crystal & space group & case & method & remark & result \\
\hline
an isolated pair of neutral Si and V atoms & - & lowest electronic state found, relative to the separate atoms & scalar-relativistic PBE0 & not checked against measurements & energy relative to the separated atoms at R = 1 Å 65.73 eV; energy relative to the separated atoms at R = 1.1 Å 40.50 eV; energy relative to the separated atoms at R = 1.2 Å 25.38 eV; energy relative to the separated atoms at R = 1.3 Å 16.06 eV; energy relative to the separated atoms at R = 1.4 Å 9.757 eV; energy relative to the separated atoms at R = 1.5 Å 5.587 eV \\
ordered In0.125Al0.875N & No. 8 & Ni at an interstitial site, atomically ordered alloy & r2SCAN with HSE06 band edges & a lower state may be missing & E_ZPL (electron capture, initial charge +2) 2.61 eV; reorganization energy for electron capture by the q = +2 defect 1.09 eV; mean phonon energy Eph for capture of an electron by the +2 charge state 57 meV; classical NMP barrier (e⁻ capture, initial charge state +2) 0.52 eV; emission FWHM at 300 K for electron capture in charge state +2 0.66 eV \\
bare W(110) versus amorphous Si3N4 with 4.3 NH2 and 4.3 NH per nm² & - & initial uptake of tetrakis(tert-butoxo)hafnium with no inhibitor, precursor at 10 Pa & transition-state theory on rev-vdW-DF2//r2SCAN+rVV10 (no better than guessing on published processes) & this method missed its lab check on sticking probabilities; first steps on ideal surfaces, not a film's selectivity; one patch of a glass that a learned potential made; the slab has a lower form; this approach missed its lab check on selectivity; uptake on W(110) may be too high & log10 of the uptake selectivity for W(110) over Si3N4 (ratio of rates) at 150 °C 3.1; log10 of the uptake selectivity for W(110) over Si3N4 (ratio of rates) at 250 °C 4.6; log10 of the uptake selectivity for W(110) over Si3N4 (ratio of rates) at 350 °C 5.6 \\
monoclinic hafnia & No. 14 & substitutional C impurity at the O site, O site (4 × Hf, 2.14–2.25 Å), q = -2 & r2SCAN & such values missed their lab check, which had only other elements; the frozen core may make Hf's shifts 10 to 20% too large & average initial-state Hf 4f core-level shift (CLS, binding-energy scale) from pristine bulk for 2 atoms in the shell 2.1 Å from the defect center, lower in value of the shell's 2 environments -1.14 eV; initial-state Hf 4f core-level shift (CLS, binding-energy scale) from pristine bulk for one atom in the shell 2.1 Å from the defect center, higher in value of the shell's 2 site classes -1.03 eV; initial-state Hf 4f core-level shift ΔEB with respect to the perfect crystal for the atom at 2.2 Å from the defect centre -1.08 eV \\
IGZO & No. 10 & defect pair of a Ga vacancy and a substitutional W impurity at the In site, Ga and Zn ordered in rows, charge +1, spin 1/2, on the In site with 6 O at a mean 2.19 Å, about C1 symmetry, nucleus: Ga with 5 O at 1.81 to 2.15 Å, 2.15 Å from the atom with the most spin & PBEsol on HSE06 geometries & not fully relaxed & e²qQ/h for ⁶⁹Ga -14.1 MHz; local spin population from Voronoi analysis -0.006 electrons \\
Rh(111)-supported Mo5 cluster & - & most favorable adsorption geometry found, cluster unreacted with the surface & r2SCAN+rVV10 & this method missed its lab check; rests on an intact structure that is metastable against reacting with the surface; the slab's magnetism may be an artefact & E_detach (one atom to an isolated adatom) 0.59 eV \\
V_O–2H complex near the a-SiO2/a-InGaZnO4 interface in model 2 & - & in the amorphous SiO2, 0.5 Å away from interface 2 & HSE06 & one site in one model; includes a wider rearrangement of the stack; not checked against measurements & BE (positive if bound) vs. 2 separate interstitial H 5.0 Å into a-SiO2, EF set at the a-InGaZnO4 CBM 2.80 eV \\
Ge (Fd-3m) doped with 0.463 at.% substitutional In (2.0×10²⁰ cm⁻³) & - & neutral impurities periodically arranged on sites of -43m symmetry, cell dimensions from r2SCAN for the undoped crystal & r2SCAN & not checked against measurements & avg. NN bond length at the In atom 2.561 angstrom; In off-center displacement 0.00 angstrom; average bond length of the replaced host atom before doping 2.458 angstrom \\
amorphous 5:1:3 indium-gallium-zinc oxide & - & O atom (bonded to 4 In; 3.75 Å from the defect) at an O vacancy (charge 0; the missing O was bonded to 1 Ga and 2 Zn; nearest metals Ga at 1.6 Å, Zn at 1.7 Å, Zn at 1.8 Å, In at 3.0 Å and Ga at 3.4 Å) & HSE06 on r2SCAN geometries & such values missed their lab check; a learned potential made the glass & C_Q(¹⁷O) -1.65 MHz \\
otherwise Cl-covered Si(001)-2×1 with rebonded SB steps & - & reaction Br* + H* → HBr(g) (recombinative desorption) at two neighbouring rebonded atoms at a step's foot (Si-Br and Ge-H), 4.73 nm² cell & rev-vdW-DF2//r2SCAN+rVV10 & r2SCAN+rVV10 missed its lab check on barriers; the saddle may be that of another motion & activation barrier 2.03 eV; reverse barrier height with respect to the products in their adsorbed state 0.09 eV; overall energy barrier including desorption (largest rise from any state to a later one) 2.75 eV \\
the gas-phase reaction AlI3 → AlI2 + I & - & - & a collision-limit estimate on ωB97M(2)//PBE0-D3(BJ) & not checked against measurements & maximum possible log10 k∞ at 200 °C, k∞ in s⁻¹ -18.7; maximum possible log10 k∞ at 300 °C, k∞ in s⁻¹ -12.4; maximum possible log10 k∞ at 400 °C, k∞ in s⁻¹ -8.1 \\
Si(111), with one H on each top Si atom & - & reaction Si-H* + MgCp2 → Si-Mg(C5H5)* + CpH (ligand exchange on a hydrogen-ended surface), 1.15 nm² cell & r2SCAN+rVV10 & its k-points omit Γ, so the gap may be too wide & vacuum-aligned lowest empty level of the slab after reaction and purge of any gaseous product -3.30 eV \\
Ti(N(CH3)2)2(NH2) adsorbed on N/Ti-terminated TiN(100) & - & - & r2SCAN+rVV10//rev-vdW-DF2 & the same calculation in rev-vdW-DF2 missed its lab check & formation energy taking Ti(s), CH4(g), NH3(g) and H2(g) as the reference states 0.47 eV \\
polar orthorhombic (Pca21) Hf0.5Zr0.5O2 with Si on 6.25% of the cation sites & - & (001) film at -3% biaxial strain, one quasi-random Hf15Zr15Si2O64 cell, uniform polarization reversal through the tetragonal structure & PBEsol & the same calculation in r2SCAN+rVV10 missed its lab check; real films switch at far lower fields & forward intrinsic coercive field (maximum-slope estimate from the switching path) 20.6 MV/cm; intrinsic coercive field from the maximum slope of the switching path, backward 16.1 MV/cm \\
hydroxyl-terminated α-Al2O3(0001) at a bridging OH coverage of 15.3 nm⁻² & - & surface O atom (bonded to 2 Al, and to Al of the adsorbate; level with the adsorbate-free surface's top heavy atom) beside the adsorbed product of the step O-H* + AlMe2Cl → O-AlMeCl* + CH4, at a coverage of 0.73/nm² & HSE06 ΔSCF on r2SCAN+rVV10 geometries & its lab check passed, but had no case like this; the product may have lower forms & O 1s binding energy (referenced to the vacuum level of the adsorbate-free surface, calibrated to one measured line) 533.92 eV; O 1s CLS relative to the substrate component -0.23 eV \\
NiAs-type CuSn & - & - & r2SCAN + spin-orbit coupling & not checked against measurements & (ħω_p,a)² 71.7 eV²; square of the intraband plasma energy along the c axis 57.7 eV² \\
Mo3Al & No. 223 & N at an interstitial site & LAK + defect scattering theory & not checked against measurements & residual resistivity increase per at.% of defects, dilute limit 37.1 μΩ cm per at.% \\
gas-phase ion-pair formation e⁻ + AlH2(NHtBu) → AlH(NHtBu)⁺ + H⁻ + e⁻ & - & - & r2SCAN-D4//ωB97X-D3(BJ) & not checked against measurements & thermodynamic threshold energy at 0 K 9.05 eV \\
the reaction SiHN(C(CH3)(NCH3))(CH3)* → SiN(C(CH3)(NCH3))(CH3)* + H* on Ru(0001) & - & - & optB88-vdW//rev-vdW-DF2 & the same calculation in rev-vdW-DF2 missed its lab check & reaction barrier measured from the adsorbed reactant 0.27 eV \\
van der Waals stack of two identically oriented H-MoTe2 monolayers arranged as AbA BcB & - & with -2% biaxial strain applied, stacking notation starts at the bottom, capitals mark anions & HSE06-D3(BJ) on r2SCAN+rVV10 geometries & not checked against measurements & change in electrostatic potential from the bottom vacuum to the top vacuum -41.7 mV \\
BuPO3H2 adsorbed on bare monoclinic WO3(001) & - & coverage 0.92 per nm², intact & rev-vdW-DF2//r2SCAN+rVV10 & not checked against measurements & E_slab+ads − E_slab − E_ads,free -2.12 eV \\
α-cristobalite SiO2(101) with 4.9 single silanols per nm² & - & reaction O-SiH(NMe2)2* + NH2 → O-Si(NMe2)2* + NH3 (hydrogen abstraction by a radical; following O-H* + SiH(NMe2)3 → O-SiH(NMe2)2* + HNMe2; the grafted Si is bonded to one O of the surface), 1.63 nm² cell & r2SCAN+rVV10 & - & saddle-point distance R(N···H) of the bond formed in the reaction 1.62 angstrom; saddle-point distance R(Si···H) of the bond broken in the reaction 1.57 angstrom; lower limit of the transition-state imaginary vibrational frequency 249 cm^-1 \\
bare Co(0001) slab & - & C atom (in C8H10O2Ru; bonded to 3 H and C; one of 2 alike) of the adsorbed product of the step Ru(dmbd)(CO)3 → Ru(dmbd)(CO)2* + CO* (dmbd = 2,3-dimethylbutadiene), at a coverage of 1.19/nm² & r2SCAN ΔSCF on r2SCAN+rVV10 geometries & its lab check passed, but had no case like this; the product may have lower forms & C 1s core-level binding energy relative to EF (calibrated against one experimental peak) 284.46 eV \\
amorphous TiO2 surface bearing 4.1 OH groups per nm² & - & tricarbonyl(trimethylenemethane)ruthenium adsorbed on a full inhibitor layer of 3-hexyne (bound by hexyne + H* → C6H11*; 2.7 per nm²), less one molecule per cell,, surface cell area 1.46 nm² & optB88-vdW//r2SCAN+rVV10 & not checked against measurements; one patch of a glass that a learned potential made & molecular adsorption energy, E(surface + molecule) − E(surface) − E(molecule) -0.90 eV \\